Calculated properties

r2SCAN+rVV10 predicts that the reaction O-H* + HfCl4 → O-HfCl3* + HCl (first ligand exchange) on chlorinated α-Al2O3(0001), with 5.1 terminal Cl and 5.1 bridging OH per nm² (1.37 nm² cell) has a change in the cell's outward dipole (after the step, with any gaseous product gone, from the surface before the step) of 0.09 e Å. r2SCAN+rVV10 predicts that the etch step H(g) → H (on the site's neighbour N), with none of the surface's bonds parted (the first reaction of H• near the Si-N back bond (to *NH) of (*N)2(*NH)SiF) on amorphous Si$_3$N$_4$ with 4.3 × 10¹⁴ F/cm² and 4.3 × 10¹⁴ NH/cm² (near the site: one N that starts bonded to H at 1.01, Si at 1.69 and Si at 1.71 Å, 1.16 nm² cell) (remark: its edge-sharing tetrahedra may be unusually reactive; one patch of a glass that a learned potential made; one site of one small amorphous model; the surface is metastable, as it has a lower form) has a change in the cell's outward dipole (with the products adsorbed, from the surface before the step) of 0.06 e Å. r2SCAN+rVV10 gives the etch step (*C)3CH + HCl(g) → (*C)3CCl + H2(g) (HCl replacing H) on diamond(111), with one H on each top C atom (0.88 nm² cell) (remark: the saddle may be that of another motion) a change in the cell's outward dipole (at the transition state, from the surface before the step) of -1.37 e Å. r2SCAN+rVV10 gives the reaction Ta-O-H* + SiCl4 → Ta-O-SiCl3* + HCl (next cycle's ligand exchange; following O-H* + TaCl5 → O-TaCl4* + HCl and then O-TaCl4* + H2O → O-TaCl3(OH)* + HCl and then O-TaCl3(OH)* + H2O → O-TaCl2(OH)2* + HCl and then O-TaCl2(OH)2* + H2O → O-TaCl(OH)3* + HCl and then O-TaCl(OH)3* + H2O → O-Ta(OH)4* + HCl; the grafted Ta is bonded to one O and one OH of the surface) on α-cristobalite SiO$_2$(101) at a hydroxyl coverage of 4.9 nm⁻² (one OH per silanol Si) (slab area 1.63 nm² per cell) a change in the cell's outward dipole (after the step, with any gaseous product gone, from the surface before the step) of -0.18 e Å. r2SCAN+rVV10 gives the reaction PH2C(CH3)3(g) → PHC(CH3)3* + H* (dissociative adsorption) at the two atoms of one dimer (bare As and bare As) on clean AlAs(001) with a c(4×4)β surface reconstruction (dimer in the middle of its block, 1.28 nm² surface cell) a change in the cell's outward dipole (at the transition state, from the surface before the step) of 0.62 e Å, a Hirshfeld charge of the reacting P atom (at the transition state) of 0.08 e and a Hirshfeld charge of the reacting H atom (at the transition state) of -0.01 e. r2SCAN+rVV10 gives the reaction AlCl3(g) → AlCl2* + Cl* (dissociative adsorption; AlCl2 goes to the N atom and Cl to the Al atom) at two bonded surface atoms (bare Al and bare N) on clean (11-20) AlN (slab area 1.07 nm² per cell) a change in the cell's outward dipole (with the products adsorbed, from the surface before the step) of -0.44 e Å. r2SCAN+rVV10 gives the etch step H(g) → H (on the site's neighbour Si), with the surface's Si-Si parted (the first reaction of H• near the Si-Si chain bond of (*Si)(*SiH)2SiH) on Si(110), with one H on each top Si atom (1.25 nm² cell) a change in the cell's outward dipole (with the products adsorbed, from the surface before the step) of -0.03 e Å. r2SCAN+rVV10 gives the reaction As2(g) → As2* (adsorption of a growth species) on clean (110) GaP (slab area 1.25 nm² per cell) a change in the cell's outward dipole (with the molecule adsorbed, from the slab before adsorption) of -0.09 e Å. r2SCAN+rVV10 predicts that the reaction SiH2Cl* + H* → SiH2* + HCl(g) (elimination from an adsorbed fragment; the group's Cl leaves with the other site's H) at two bonded surface atoms (Si-SiH2Cl and C-H) on 4H-SiC(11-20) slab with the remaining surface sites capped by H atoms (slab area 1.07 nm² per cell) (remark: the reference surface relaxed to a lower form) has a change in the cell's outward dipole (at the transition state, from the surface before the step) of -0.11 e Å, a Hirshfeld charge of the reacting C atom (at the transition state) of -0.28 e, a Hirshfeld charge of the reacting H atom (at the transition state) of 0.05 e, a Hirshfeld charge of the reacting Si atom (at the transition state) of 0.25 e, a Hirshfeld charge of the reacting Cl atom (at the transition state) of -0.14 e and a change in the cell's outward dipole (after the step, with any gaseous product gone, from the surface before the step) of 0.18 e Å. r2SCAN+rVV10 gives the etch step *AsH + HF(g) → F (on 1 In) + *AsH-H (HF splitting its H-F bond; once the site has reacted with 1 HF) on bare InAs(110) (1.57 nm² cell) (remark: the saddle covers only a later part of the step) a change in the cell's outward dipole (at the transition state, from the surface before the step) of 0.02 e Å. r2SCAN+rVV10 predicts that a neutral P atom on N's site in H-covered AlN(0001) (H on three top atoms in four, 1.00 nm² cell) has a change in the cell's outward dipole (with P in the fourth atomic layer, from the slab with P in the sixth atomic layer) of -0.04 e Å. r2SCAN+rVV10 gives the etch step *GaF + HF(g) → *GaF-F + H (on 1 N) (HF splitting its H-F bond) on GaN(10-10) with each surface Ga terminated by one F and each surface N by one H (supercell cross-section 0.99 nm²) (remark: the saddle covers only a later part of the step) a change in the cell's outward dipole (at the transition state, from the surface before the step) of 0.01 e Å.